{"compound": "C on Si's site near the interface of nitrided SiO2 on the polar faces of 4H-SiC", "system": "1.1 Å into the 4H-SiC from interface 2, the C face, (000-1), of 4H-SiC against nitrided SiO2, at a site bonded to 2 C + 2 N", "method": "TASK", "remark": "one site in one model; includes a wider rearrangement of the stack; its rebonding leaves an atom further out short of a bond; not converged with the cell's size; the same calculation in HSE06 missed its lab check", "+2/+1 CTL referenced to the 4H-SiC VBM [eV]": 0.64}